First-principles data

With rev-vdW-DF2, we obtain for PdMg$_2$ (Fm-3m, no. 225) a lowest q = 0 optical phonon frequency ν$_{opt}$ (minus sign if imaginary) of 192.8 cm^-1.

Calculations on In$_3$GaSe$_3$S (P3m1, no. 156) ((0001) in-plane biaxial strain of +0.5%) with GLLB-SC yield an effective mass of electrons of 0.12 m0.

With LDA, we obtain for CuCrS$_2$ (R3m, no. 160) a net spin moment of 0.73 Bohr magnetons per atom.

With PBE, we obtain for Sc4In3N7 (R3m) an E − E(R-3m order, 29% unlike pairs) of -0.553 meV per atom.

With PBE, we obtain for In$_2$PSb (R3m, no. 160) (at 4 GPa) a unit-cell parameter a of 4.331 Å, a c-axis lattice parameter of 21.40 Å, a crystal density of 5.480 g/cc, a mean NN distance of 2.595 Å, a minimum first-shell distance around P of 2.524 Å and a longest P bond length in the first coordination shell of 2.602 Å.

With PBE, we obtain for NiCuSe2S2 (P2/m) a volume of 17.7 Å³/atom.

Calculations on TiTe (Fm-3m, no. 225) with r²SCAN (remark: not the ground state) yield a density of states within about 0.2 eV of the Fermi energy of 1.819 states/eV per atom, a spin polarization near the Fermi level of 88.66 % and a largest on-site spin moment of 1.474 Bohr magnetons.

With BLYP+D3, we obtain for CdZnSeTe (Pmm2) (-0.8% biaxial strain in the (100) plane) a volume of 28.9 Å³/atom.

Calculations on NbVO$_5$ (Cm, no. 8) (sheared by +4.5% between the [010] and [100] axes) with PBEsol yield a calculated E$_{gap}$ of 1.68 eV.

Calculations on WMo$_2$ (P-3m1, no. 164) (uniaxial strain ε = +1.2% along [0001]) with PBEsol yield a calculated E$_{gap}$ of 0.00 eV.

Calculations on Zr$_3$Nb$_2$WN$_6$ (Cmmm, no. 65) with r²SCAN yield a density of states within about 0.4 eV of the Fermi energy of 0.442 states/eV per atom.

Calculations on Ga2CO (R-3m) with TPSS yield a density of states within about 0.2 eV of the Fermi energy of 0.130 states/eV per atom.